PtGe13Si17P (space group P1, #1) | r²SCAN | mean Bader charge on platinum atoms -1.29 e | mean Bader charge on germanium atoms -0.15 e | mean Bader charge on silicon atoms 0.23 e | mean Bader charge on phosphorus atoms -0.79 e
Ba7MnFe6F34 (space group C2/m) | r²SCAN+U | saturation magnetisation μ_0M_s 0.079 T
Mg2InOsO6 (space group R3) | r²SCAN | m* of holes parallel to the (001) plane 5.3 mₑ | hole effective mass along [001] 6.8 mₑ
MgCoGe (space group Pnma) | r²SCAN | average Bader volume of Mg 5.8 Å^3 | average Bader volume of Co 16.1 Å^3 | average Bader volume of Ge 22.4 Å^3
K4AgAuP2 (space group C2/m, #12) | r²SCAN+rVV10 | energy separation between the two highest valence bands 0.26 eV
La2Zn6Ga3 (space group P-62m, #189) | r²SCAN | absorption cross section per unit volume of a small sphere in water from 400 to 700 nm 13 μm²/μm³ | absorption cross section per unit volume of a small sphere in water from 700 to 1350 nm 5.2 μm²/μm³
NaBa2AgO4 (space group P4/mmm, #123) | r²SCAN | E_f -1.87 eV atom⁻¹
Sr5Ge3F (space group I4/mcm, #140) | r²SCAN | free-carrier plasma frequency 1.06 eV | r.m.s. Fermi speed 1.69 ×10⁵ m/s | bulk resistivity × electron mean free path 81.3 ×10⁻¹⁶ Ω m² | lowest Drude plasma frequency 0.93 eV | Drude plasma energy (maximum over directions) 1.27 eV | ρ × λ (best axis) 54.6 ×10⁻¹⁶ Ω m²
KBiSn2F8 (space group P2/m, #10) | r²SCAN shifted to the HSE06 gap+SOC | refractive index for 589 nm light polarised parallel to the a-axis 1.85 | index of refraction along b at a wavelength of 589 nm 1.85 | index of refraction at 589 nm for light polarized perpendicular to the ab-plane 1.97
InGaHfCl6 (space group P312, #149) | r²SCAN+rVV10 | effective mass of electrons 2.60 mₑ
DyCu2InO4 (space group P-3m1, #164) | r²SCAN (remark: 4f levels left out) | energy above hull (E_hull) 42 meV per atom | D_calc 6.69 g/cm³
VFe4AlSi2 (space group R-3m) | r²SCAN shifted to the HSE06 gap | static refractive index n(0) 4.59 | high-frequency dielectric constant 21.1 | refractive index at 589 nm 6.27 | Δn(λ → ∞) 0.020 | Δn(589 nm) 0.040 | direct absorption edge (α = 1 μm⁻¹) 1.71 eV
Rb2CuAuF6 (space group I4/mmm, #139) | r²SCAN shifted to the HSE06 gap | n(E ⊥ c) at 589 nm 2.41 | refractive index n in the crystallographic c direction at λ = 589 nm 1.68
Fe3Co (space group P4/mmm, #123) | r²SCAN | mean Bader charge on iron atoms 0.09 e | mean Bader charge on cobalt atoms -0.26 e
CaMg4Au2 (space group P42/mnm) | r²SCAN | mean Bader charge on calcium atoms 1.44 e | mean Bader charge on magnesium atoms 1.30 e | mean Bader charge on gold atoms -3.33 e
LiAg2IBr2 (space group Cmc21, #36) | r²SCAN+rVV10 | magnitude of the Br quadrupole coupling constant 58.1 MHz | highest Br NQR frequency 30.0 MHz